When the Na_K defect in tetragonal potassium palladium(II) chloride (P4/mmm, tetragonal) (site fraction 1/8) is calculated with MACE-MPA-0 (machine-learned potential), the energy of substitution is 0.61 eV.